DFT results

Formula & Space group & Case & Theory & Calculated band gap E$_g$ [eV] \\
\hline
B$_2$C$_2$Sr & I4/mcm & - & PBEsol0 & 1.44 \\
Al$_3$As$_2$N & I$\bar{4}$m2 & uniaxial strain ∥ [110]: -1.5% & r²SCAN & 0.54 \\
CsTe$_4$TlY$_2$ & P$\bar{6}$m2 & - & B3PW91 & 2.19 \\
GaInS$_5$Te & P1 & - & HSE & 2.97 \\
C$_3$GeSi$_4$ & P$\bar{4}$3m & (001) in-plane biaxial strain of -0.5% & TPSS & 0.00 \\
Cd$_2$Hg$_2$PbSe$_5$ & I$\bar{4}$m2 & - & r2SCAN+SOC & 0.49 \\
Cd$_5$SSe$_3$Te & I4mm & - & GGA-PBEsol & 0.00 \\
C$_4$Ta$_2$TiW & Cmmm & - & GGA-PBEsol & 0.00 \\